PBEsol on r2SCAN+rVV10 geometries predicts that Mg on the Hf sublattice at the 180° domain boundary on (100) in polar orthorhombic HfO₂ (Pca2_1, No. 29) (tetragonal order reversed, polar layers in registry, q = -2 e, defect site (0, 0, 0) referred to the non-polar parent cell, 1 defect / 51 Å² of wall, O-through-cation-plane wall motion) (remark: not checked against measurements) has a pristine-wall migration barrier for the same area of wall of 0.103 eV.
DD-r2SCAN gives the complex formed by a sulfur dopant on a nitrogen site and the aluminum vacancy in AlN (μ_tot(q = 0) = 2 μB, μ_tot(q = -1) = 1 μB, q = -1 in a metastable atomic configuration) (remark: such barriers missed their lab check, and real ones can be far lower) a Marcus hole-capture barrier, q = -1 of 0.95 eV.
PBEsol ΔSCF on r2SCAN+rVV10 geometries predicts that an Ir atom (bonded to 5 C, and to 4 Cu of the surface) of intact adsorbed (1,3-cyclohexadiene)(methylcyclopentadienyl)iridium on adsorbate-free Cu (111) facet (adsorbed at an areal density of 0.67/nm²) (remark: its lab check passed, but had no case like this; partly dissociated, with a bond stretched by over 18%; its calibration, in a metal, may not carry over; less sure for a transition metal in a compound) has an Ir 4f7/2 binding energy (referenced to the Fermi level, calibrated to one measured line) of 60.56 eV.
transition-state theory on HSE06-D3(BJ)//r2SCAN+rVV10 predicts that the reaction (O)2Zr(NMe2)2* + H2O → (O)2Zr(NMe2)(OH)* + HNMe2 (co-reactant's ligand exchange; following O-H* + Zr(NMe2)4 → O-Zr(NMe2)3* + HNMe2 and then O-H* + O-Zr(NMe2)3* → (O)2Zr(NMe2)2* + HNMe2; the grafted Zr is bonded to two O and one OH of the surface) on amorphous SiO2 with 4.1 OH per nm² (1.45 nm² cell) (remark: r2SCAN+rVV10 missed its lab check on barriers; a barrierless path may exist; one patch of a glass that a learned potential made) has a decadic logarithm of the rate of passage over the barrier (s⁻¹ per empty site) starting from gas at 1 Torr and 300 °C of 4.8, a decadic logarithm of the rate of passage over the barrier (s⁻¹ per empty site) starting from gas at 1 Torr and 400 °C of 4.4, a log10 k for the surface reaction of the adsorbed reactant (k in s⁻¹, 100 °C) of 7.9, a log10 k for the surface reaction of the adsorbed reactant (k in s⁻¹, 200 °C) of 9.0, a log10 k for the surface reaction of the adsorbed reactant (k in s⁻¹, 300 °C) of 9.6 and a log10 k for the surface reaction of the adsorbed reactant (k in s⁻¹, 400 °C) of 10.1.
hybrid DFT (HSE06) predicts that Ir on In's site in bixbyite In2O3 in Ia-3 (on the In site with 6 O neighbours at a mean 2.18 Å, net spin 3 μB at charge +3 and 2 μB at charge +2) (remark: the host also self-traps holes; such energies were too low in their lab check) has a vertical optical ionization energy, hole to the valence band, initial charge state +3 of 1.04 eV.
rev-vdW-DF2 predicts that the reaction Ru(CH2CHCHCH2)(PhEt)* → Ru(CH2CHCHCH2)* + PhEt* on Ru(0001) precovered with 3.8 NH per nm² (1.59 nm² cell, PhEt: ethylbenzene) has a zero-point energy correction to the forward activation energy of -0.03 eV.
B2GP-PLYP-D3(BJ)//ωB97X-D3(BJ) predicts that the gas-phase dissociative ionization e⁻ + ZrCp(NMe2)2 → ZrCp(NMe2) + NMe2⁺ (rearranged) + 2 e⁻ (remark: not checked against measurements) has a 0 K thermochemical threshold energy of 9.68 eV.
DFT (r2SCAN) gives a Ge dangling bond with two Ge back bonds and one O back bond near the Ge(001)/Al₂O₃ interface after Cl addition (in the germanium layer, 0.2 Å away from interface 2 with Al₂O₃, bottom (001) face) (remark: one site in one model; the site was built around H, so may be tight; a lower structure may be missing; not checked against measurements) a ΔE_pass (molecular Cl₂ reference, EF at Ge midgap, negative if exothermic) of -0.56 eV and a HCl passivation energy E_pass with 1/2 H₂ evolved (EF = Ev + Eg/2 of Ge, exothermic if negative) of 0.40 eV.